## 3R-CuLaO2(11-20) slab, 7.7 Å slab
DFT (PBE) results
surface energy: 0.67 J/m2

## Pb2STe(11-20) slab in No. 166, 6.7 Å slab
DFT (r2SCAN) results
surface energy: 0.53 J/m2

## SiWO4 in Cmmm, (100) surface, 6.4 Å film
DFT (LDA) results
remark: doubtful: it includes the strain energy of another functional's geometry
surface energy: 1.56 J/m2

## ZnSiN2(11-20) slab in No. 156, 7.7 Å slab
DFT (PBEsol) results
remark: doubtful: it includes the strain energy of another functional's geometry
surface energy: 1.42 J/m2

## Al2GaInN4(010) slab in No. 8, 6.5 Å slab
PET-MAD-S 1.6+D3(BJ) (machine-learned potential) results
surface energy: 2.12 J/m2

## ZnCdSe2(11-20) slab in No. 156, 6.3 Å slab
DFT (PBEsol) results
remark: doubtful: it includes the strain energy of another functional's geometry
surface energy: 0.33 J/m2

## GaNb2C(10-10) slab in No. 194, 10.7 Å slab
MACE-MPA-0 (machine-learned potential) results
surface energy: 2.32 J/m2

## CdZnO2 in Pmn21, (100) surface, 8.5 Å film
PBEsol+D3(BJ) results
surface energy: 1.39 J/m2

## LaOBiTe2 in P4/nmm, (110) surface, 6.4 Å film
r²SCAN+D4 results
remark: doubtful: it includes the strain energy of another functional's geometry
surface energy: 0.65 J/m2

## Pb4GeSeTe4(11-20) slab in No. 160, 4.4 Å slab
PET-OMat-S (machine-learned potential) results
surface energy: 0.14 J/m2

## Au2Mn(001) slab in No. 139, 8.6 Å slab
MACE-MPA-0 (machine-learned potential) results
surface energy: 1.07 J/m2

## AlV2C MAX phase(10-10) slab in No. 194, 10.1 Å slab
MACE-MPA-0 (machine-learned potential) results
surface energy: 3.00 J/m2

## Ga3AsSb2 in Imm2, (100) surface, 8.4 Å film
PET-MAD-S 1.6 (machine-learned potential) results
surface energy: 0.57 J/m2

## SnGeO4(010) slab in No. 65, 9.8 Å slab
DFT (PBE) results
remark: doubtful: it includes the strain energy of another functional's geometry
surface energy: 1.00 J/m2

## Nb3TaN4(100) slab in No. 44, 5.9 Å slab
DFT (PBEsol) results
surface energy: 2.90 J/m2

## beta-tin-type InSb in I-4m2, (100) surface, 11.9 Å film
DFT (PBE) results
surface energy: 0.30 J/m2